DFT results

formula  case  method  remark  ¹⁷⁷Hf Fermi contact hyperfine interaction [MHz]  axial part (A∥ − A_iso)/2 of the ¹⁷⁷Hf hyperfine tensor [MHz]
m-hafnium oxide  pair made of a lanthanum-for-hafnium substitution and the copper interstitial, charge +1, spin 1/2, about C1 symmetry, nucleus: Hf with 7 O at 2.05 to 2.23 Å and 1 Cu at 2.56 Å, 2.56 Å from the atom with the most spin  DD-PBE0 on HSE06 geometries  hardly checked against measurements for such a metal; the isotropic part lacks core polarization  -5.51  -0.28